Simulation summary

At the transition-state theory on HSE06-D3(BJ)//r²SCAN+rVV10 with a ωB97M-V cluster correction level, the reaction Zr-O-H* + SiH3(NiPr2) → Zr-O-SiH3* + HNiPr2 (next cycle's ligand exchange; following O-H* + ZrCl4 → O-ZrCl3* + HCl and then O-ZrCl3* + H2O → O-ZrCl2(OH)* + HCl and then O-ZrCl2(OH)* + H2O → O-ZrCl(OH)2* + HCl and then O-ZrCl(OH)2* + H2O → O-Zr(OH)3* + HCl; the grafted Zr is bonded to one O and one OH of the surface) on α-cristobalite SiO₂(101) with a single-silanol surface concentration of 4.9 × 10¹⁴ cm⁻² (in-plane supercell area of 1.63 nm²) (remark: r2SCAN+rVV10 missed its lab check on barriers; a higher saddle may lie on the way) shows a log₁₀(k / s⁻¹), barrier crossed from an intermediate, 100 °C of 6.5, a log₁₀(k / s⁻¹), barrier crossed from an intermediate, 200 °C of 7.5, a log₁₀(k / s⁻¹), barrier crossed from an intermediate, 300 °C of 8.2 and a log₁₀(k / s⁻¹), barrier crossed from an intermediate, 400 °C of 8.7.
At the r²SCAN level, Ga on In's site at the In core of the 30° Shockley partial in InP [F-43m] (Burgers vector 1/6⟨112⟩, line along ⟨110⟩, glide plane (111), core structure: glide set, with its core atoms paired along the line, one defect per 16.7 Å of line) shows a dNN(Ga) at the dislocation core, q = 0 of 2.37 Å, a Löwdin Q(Ga), core site, charge state 0 of 0.14 e, a separation between the most favourable binding site and the centre of the dislocation core in charge state 0 of 4.3 Å and a Voronoi excess volume, before segregation, of its most favourable core site at charge 0 of -4.1 %.
According to r²SCAN ΔSCF on r²SCAN+rVV10 geometries, a Br atom (bonded to 3 W of the surface; one of 2 alike) of reacted Br2 (split into 2 × Br (on W)) on pristine W(110) (areal coverage of 0.88 per square nanometer) (remark: not checked against measurements; other products may be lower) has a Br 3d5/2 XPS BE shift (ref. Br bonded to Br in Br₂ gas, adsorbate-free surface WF added) of -2.73 eV, a Br 3d5/2 core-level shift in the initial-state approximation (referenced to Br bonded to Br in gas-phase Br₂, with the pre-adsorption work function added) of 0.56 eV and a screening contribution to the Br 3d5/2 binding energy shift vs. Br bonded to Br in gaseous Br₂ (adsorbate-free surface work function added) of -3.29 eV.
At the r²SCAN+rVV10 level, one P atom on free-standing monolayer 1H-WS₂ lacking two S atoms, one from each face and as near each other as possible (remark: r2SCAN+rVV10 missed the one such barrier measured; bonds of the sheet break open) shows an ETS for permeation (relative to the free atom) of -2.00 eV and a transition-state energy for passing through, relative to an adatom on the pristine sheet of -1.42 eV.
According to PBEsol at r²SCAN's lattice, the complex formed by a Si-on-C antisite and P replacing C in 4H-silicon carbide (polytype 4H, total charge Q = +1, local symmetry Cs) has a mean Si–Si distance (defect Si to 4 neighbours) of 2.153 Å.
At the HSE06 ΔSCF on r²SCAN+rVV10 geometries level, a surface Ga atom (bonded to 4 O; level with the adsorbate-free surface's top heavy atom; one of 2 alike) beside intact adsorbed acetic acid on bare β-Ga₂O₃ (010) surface (areal coverage of 0.73 per square nanometer) (remark: its lab check passed, but had no case like this; the surface is metastable, as it has a lower form; at best metastable, as a reacted form is lower; a bond of the surface opens) shows a Ga 2p3/2 BE shift from the substrate signal of 0.01 eV.
According to ωB97M-V//ωB97X-D3(BJ), the product complex of the gas-phase ligand exchange SiH2(CH3)(N(CH3)2) + Al(CH3)3 → SiH(CH3)2(N(CH3)2) + AlH(CH3)2 (spin multiplicity 1) (remark: not checked against measurements) has an enthalpy at 298 K with respect to the infinitely separated reactants of -114.7 kJ/mol.
According to r²SCAN with HSE06 band edges + a hydrogenic model with r²SCAN's band mass, Te on As's site in cubic BAs [F-43m] (in the growth that favours it most, with chemical potentials relative to the elements of 0 eV for Te and 0 eV for As) (remark: not checked against measurements) has a formation energy (charge 0, Fermi level at VBM) of 3.15 eV.